Calculated properties

ordered Hf0.5Zr0.5O2 (Pc), W–vacancy defect pair (W_Hf–V_O), polar orthorhombic phase, Hf and Zr in alternate (001) planes, charge +1, spin 1/2, on the O site with 2 Hf and 2 Zr at a mean 2.19 Å, about C1 symmetry, nucleus: Zr with 6 O at 2.06 to 2.23 Å, 3.41 Å from the atom with the most spin by r2SCAN on HSE06 geometries (remark: hardly checked against measurements for such a metal; the isotropic part lacks core polarization; in a test radical the isotropic part was over 25% off the all-electron value) => Zr-91 spin-dipolar hyperfine constant A_dip (A∥ = A_iso + 2A_dip) 1.28 MHz